First-principles data

TiCoNi$_2$Al$_2$, (010) surface slab, thickness t ≈ 12 Å (ordered-cell indices) by HSE06 hybrid DFT -> DOS within ~0.2 eV of E$_F$ 0.285 states/eV per atom